| Formula | Space group | System | Theory | VBM depth below vacuum [eV] |
|---|---|---|---|---|
| ordered Sn0.5Si0.5O2 | Cmmm, no. 65 | (010) facet, 13.0 Å thick film | DFT (PBE) | 7.3 |
| Ga2NP | P3m1, no. 156 | (11-20) facet, 3.6 Å thick film | DFT (PBE) | 5.4 |